Calculated properties

HSE06 ΔSCF on r2SCAN+rVV10 geometries predicts that a surface Hf atom (bonded to 4 O and 2 F, and to F of the adsorbate; 1.0 Å below the adsorbate-free surface's top heavy atom) beside intact adsorbed MoF6 on fluorinated (001)-oriented m-HfO2 slab with 7.6 bridge-bonded F atoms per nm² (at a coverage of 0.95/nm²) (remark: its lab check passed, but had no case like this; one of several forms of this termination; the surface is metastable, as it has a lower form; partly dissociated, with a bond stretched by over 18%; at best metastable, as a reacted form is lower; less sure for a transition metal in a compound) has a binding energy offset of the hafnium 4f7/2 photoemission peak from the substrate's own peak of 0.99 eV.